DFT results

According to rVV10, a Sr-on-Nb substitution (Sr_Nb) (site 1 of 3) in NbSe2 (P-6m2) (on 1 of 12 sublattice sites) has a density of states N(E) averaged over approximately E_F ± 0.4 eV of 0.677 states/eV per atom.
According to BEEF-vdW, Y8TeSeS8 (P-1) has a density of states N(E) averaged over approximately E_F ± 0.4 eV of 0.379 states/eV per atom.
At the r2SCAN meta-GGA level, CsCl-type AlY shows a density of states N(E) averaged over approximately E_F ± 0.4 eV of 0.390 states/eV per atom, a polycrystalline shear modulus in the Voigt-Reuss-Hill approximation of 39.28 GPa, a Hill-averaged Young's modulus of 98.41 GPa, a C11 of 87.20 GPa, a C12 of 55.84 GPa and a C44 of 71.36 GPa.
At the OFR2 level, Si5Sn (Cmc2_1) shows a density of states N(E) averaged over approximately E_F ± 0.4 eV of 0.059 states/eV per atom.
According to MS-B86bl, a neutral Si-on-Cr antisite defect (Si_Cr) in CrFeSiV (F-43m) (32 atoms per supercell) has a density of states N(E) averaged over approximately E_F ± 0.4 eV of 0.602 states/eV per atom, a spin polarization P close to the Fermi level of -52.65 % and a largest single-site spin moment (m_max) of 0.642 μ_B.
According to vdW-DF2, Cu5Ni3Pt2 (P-6m2) has a density of states N(E) averaged over approximately E_F ± 0.4 eV of 0.919 states/eV per atom.
According to r2SCAN meta-GGA, HfTi2VSe8 (P2/m) has a density of states N(E) averaged over approximately E_F ± 0.4 eV of 0.333 states/eV per atom, a spin polarization P close to the Fermi level of 58.78 % and a largest single-site spin moment (m_max) of 1.478 μ_B.
According to DFT-LDA, Ga12Sc3Zr (P4/mmm) has a density of states N(E) averaged over approximately E_F ± 0.4 eV of 0.371 states/eV per atom.
At the optB88-vdW level, As substituting for P in Y2PTe (R-3m) (14.3% As) shows a density of states N(E) averaged over approximately E_F ± 0.4 eV of 0.366 states/eV per atom.
At the DFT (PBEsol) level, a neutral La vacancy defect (Vac_La) (14-fold site) in La4Mg3 (Cmmm) (28 atoms per supercell) shows a density of states N(E) averaged over approximately E_F ± 0.4 eV of 1.306 states/eV per atom.
At the HSE06 hybrid DFT level, a neutral Ge-on-Al antisite defect (Ge_Al) in AlCaGePt2 (P4/nmm) (30 atoms per supercell) shows a density of states N(E) averaged over approximately E_F ± 0.4 eV of 0.438 states/eV per atom.
At the r2SCAN meta-GGA level, MgScNi4 (F-43m) shows a density of states N(E) averaged over approximately E_F ± 0.4 eV of 0.783 states/eV per atom.